Computed values

Formula  Symmetry  Case  Theory  Remark  Result
amorphous SiO2 with 4.1 OH per 100 Å² of surface  -  triethylaluminium adsorbed, slab cell with a surface area of 1.45 nm²  optB88-vdW//r²SCAN+rVV10  not checked against measurements; one patch of a glass that a learned potential made; the slab has a lower form  adsorption energy for molecular (undissociated) adsorption, negative if favorable -1.23 eV
reduced-density amorphous InGaZnO4 (ρ = 4.75 g cm⁻³)  -  Zn atom (bonded to 3 O; to 4 O without the defect; 2.56 Å from the defect) at an O vacancy holding one H (charge +1; as H on metal; the missing O was bonded to 1 Ga and 3 Zn; nearest metals Ga at 1.7 Å, Zn at 2.0 Å, Zn at 2.3 Å, Zn at 2.6 Å and Ga at 3.8 Å)  DFT-r2SCAN  not checked against measurements; a learned potential made the glass; without the cell's charged background, about 0.2 eV higher per unit of positive charge; with the core hole its sign may differ  Zn 1s binding energy shift in the initial-state approximation, relative to the Zn mean in the pristine film 0.74 eV; defect-induced initial-state shift in the Zn 1s binding energy of the same atom 0.92 eV
monoclinic HfO2  P21/c  vacancy of O, charge -2, spin 1, on the O site with 4 Hf at a mean 2.20 Å, about C1 symmetry, nucleus: Hf with 6 O at 2.05 to 2.29 Å, 3.3 Å from the atom with the most spin  DFT-HSE06  the ground state is unsure  local spin population from Voronoi analysis 0.292 electrons; site-projected net spin of s character (PAW sphere) 0.001 electrons; site-projected net spin of p character (PAW sphere) 0.004 electrons; d-projected spin magnetization within the atom's PAW sphere 0.204 electrons
gaseous GaCl2(NEt2)  -  name: dichloro(diethylamido)gallium  r²SCAN-D4//ωB97X-D3(BJ)  not checked against measurements  adiabatic ionization energy 7.85 eV; AEA 1.30 eV; vertical electron detachment energy of the anion 2.30 eV
O(2×2)/Ru(0001) (θ = 0.25 ML, hcp hollow)  -  reaction AlMe3 → AlMe2* + Me* (dissociative adsorption), lateral cell area of 1.01 nm²  r²SCAN+rVV10  this method missed its lab check on barriers; a barrierless path may exist; a higher saddle may lie on the way; the saddle covers only a later part of the step  Ea (relative to the path's starting point) 0.00 eV; saddle-point energy relative to the separated reactants -1.83 eV; activation energy for the back reaction 0.52 eV; max(Ej − Ei) over all states i and later states j of the reaction path 0.00 eV
otherwise bare Si(001)-(2×1)  -  reaction B(C2H5)2* → BC2H5* + H* + C2H4(g) (β-hydride elimination; the group's β H atom goes to a surface Si atom that is two bonds from its site) at the two atoms of one dimer (Si-B(C2H5)2 and Si-H), lateral cell area of 2.36 nm²  HSE06-D3(BJ)//r²SCAN+rVV10  not checked against measurements; its electronic state is in doubt; the path was followed in a higher electronic state; the saddle covers only part of the step  activation energy 1.76 eV; reverse barrier from the adsorbed products 0.90 eV; energetic span of the reaction path, desorption included (largest rise from any state to a later one) 2.58 eV